When a surface W atom (bonded to H and 10 W; level with the adsorbate-free surface's top heavy atom; one of 2 alike) beside the adsorbed product of the step aniline → NHPh* + H* (aniline dissociates at a bond to H) on bare W(110) (coverage 0.88 per nm²) is calculated with r²SCAN on r²SCAN+rVV10 geometries (remark: the product may have lower forms), the ground-state QTAIM charge of W is 0.11 e, the Bader charge on W in the core-hole state, including the charge of the hole is -0.48 e and the initial-state W 4f7/2 CLS range over like atoms (max − min) is 0.10 eV.
We ran r²SCAN on W_i in amorphous W36Si14N50 (starting positions at the largest voids, after relaxation, mean over sites) (remark: a learned potential made the glass) and found that its Bader partial charge of tungsten at rest, not at the saddle point is 1.73 e, its volume enclosed by the zero-flux surfaces around W at its equilibrium site is 13.4 Å^3, its μ(W) at the equilibrium site is 0.0 μB and its distance from W to its nearest neighbor at rest is 1.97 Å.
We ran r²SCAN on tungsten carbide [P-6m2] (WC prototype) and found that its Bader charge of W (on the site beside 6 C) is 1.45 e and its Bader charge of C (on the site beside 6 W) is -1.45 e.
When the N–N complex (N_S–N_S) in 2H-tungsten disulphide (2H stacking, cell parameters taken from experiment, defect charge 0) is calculated with r²SCAN, the QTAIM charge of a single W atom 1.3 Å away from the defect centre is 1.70 e, the ⟨q_Bader⟩ over 2 W atoms at 2.6 Å from the defect centre is 1.53 e, the ⟨q_Bader⟩ over 2 S atoms at 2.7 Å from the defect centre is -0.69 e, the ⟨q_Bader⟩ over 2 S atoms at 3.1 Å from the defect centre is -0.67 e, the ⟨q_Bader⟩ over 2 W atoms at 3.3 Å from the defect centre is 1.54 e and the QTAIM charge of a single S atom 3.7 Å away from the defect centre is -0.70 e.